Computed values

[r2SCAN] GaCoZr4 (P4/mcc): cell volume per atom = 19.5 Å3/atom
[r2SCAN] Hf2ScMnN4 (P4/mmm): cell volume per atom = 11.2 Å3/atom
[r2SCAN] RuRbF4 (Amm2): cell volume per atom = 16.6 Å3/atom
[r2SCAN] Be5Rh6Ti (Cmmm): cell volume per atom = 11.3 Å3/atom
[r2SCAN] InAl4N5 (P21): cell volume per atom = 11.3 Å3/atom
[r2SCAN] RbK4Ba3Bi4Hf4O24 (P-43m): cell volume per atom = 14.5 Å3/atom
[r2SCAN+rVV10] AuCs3I2 (P4/mmm): cell volume per atom = 43.7 Å3/atom
[r2SCAN] CdInO4B (Pnma): cell volume per atom = 11.9 Å3/atom
[r2SCAN] CdZr3B4 (P-6m2): cell volume per atom = 13.4 Å3/atom
[r2SCAN] Pd5LaCs2As2 (Cmcm): cell volume per atom = 25.2 Å3/atom
[r2SCAN+rVV10] ordered Ga0.5Al0.5Sb (I-42d): cell volume per atom = 28.8 Å3/atom
[r2SCAN+rVV10] ScKGeO4 (Pnma): cell volume per atom = 15.4 Å3/atom
[r2SCAN+rVV10] GaCuTeS (I2_12_12_1): cell volume per atom = 22.4 Å3/atom
[r2SCAN+rVV10] In2Se5 (C2): cell volume per atom = 28.2 Å3/atom
[r2SCAN] LaTlO3 (P6_3cm): cell volume per atom = 16.6 Å3/atom
[r2SCAN] KP4N7 (Pnma): cell volume per atom = 11.8 Å3/atom